DFT results

Formula & Symmetry & Method & Electron effective mass m* [m0] \\
\hline
C$_{11}$H$_7$NO$_6$ & P$\bar{1}$, triclinic & r2SCAN+rVV10 & 6.20 \\
Cs$_2$PoS$_2$ & Cmc2$_1$, orthorhombic & r2SCAN+rVV10 & 0.59 \\
rhodonite (CaMn$_4$O$_{15}$Si$_5$) & - & r2SCAN+U & 0.47 \\
MnO$_9$Sn$_2$Sr$_3$ & P$\bar{3}$m1, trigonal & r2SCAN+U & 0.62 \\
Ag$_3$ClF$_2$ & Pmmn, orthorhombic & r²SCAN & 0.37 \\
double perovskite barium erbium niobate & - & r²SCAN & 0.77 \\
NaLuRuH6 & F-43m & r²SCAN & 0.67 \\
BrO$_4$Y$_3$ & Cmcm, orthorhombic & r²SCAN & 0.50 \\
AuInO$_2$ & P6$_3$/mmc, hexagonal & r²SCAN & 0.41 \\
AuO$_2$RbTl$_2$ & Pnnm, orthorhombic & r2SCAN+rVV10 & 0.60 \\
Ag$_2$Br$_8$RbTe & P$\bar{1}$, triclinic & r2SCAN+rVV10 & 3.40 \\
BaCs$_2$F$_6$Sr & P2$_1$/c, monoclinic & r²SCAN & 0.49 \\
Mg$_2$Pt$_3$Sb$_3$Ta & Cc, monoclinic & r²SCAN & 0.27 \\
K6ZnO4 & P63mc & r²SCAN & 0.51 \\
Tl3Zn2CrF9 & C2/m & r2SCAN+U & 0.93 \\
Br$_6$Li$_2$TlY & R3, rhombohedral & r2SCAN+rVV10 & 6.20 \\
C$_{20}$H$_{10}$O$_{18}$Sm$_2$ & P$\bar{1}$, triclinic & r2SCAN+rVV10 & 7.20 \\
Cl$_6$CsTlV & C2, monoclinic & r2SCAN+U+rVV10 & 8.10 \\
NaLi2BP2O8 & P-1 & r²SCAN & 0.58 \\
BaCr$_2$O$_{14}$P$_4$ & P$\bar{1}$, triclinic & r2SCAN+U & 3.70 \\
AcCe$_2$Rb$_3$S$_6$ & C2/m, monoclinic & r2SCAN+rVV10 & 5.70 \\
Li2CeMnS4 & Imma & r²SCAN & 22.00 \\
F$_9$K$_3$Ni$_2$Zn & P4/mmm, tetragonal & r2SCAN+U & 4.60 \\
Rb2F3 & Cmc21 & r²SCAN & 9.60 \\